[Ce(C2H5O7P2)(OH)(H2O)5]⁻ in aqueous solution (square antiprismatic, doublet, ligand bound by 2 phosphoryl O, protonated at alcohol O and phosphoryl O; ligand, in any protonation state: 1-hydroxyethane-1,1-diphosphonate) was studied in ωB97M-V/SMD//B3LYP-D4 with no outer waters, where its lowest Wiberg bond order from Ce to the ligand's phosphoryl O equals 0.49, its highest Wiberg bond order from Ce to the ligand's phosphoryl O equals 0.52, its bond order between cerium and coordinated OH⁻ from Wiberg analysis equals 0.55, its smallest Wiberg bond order among the Ce–OH2 bonds equals 0.15 and its maximum cerium–water bond order (Wiberg) equals 0.29.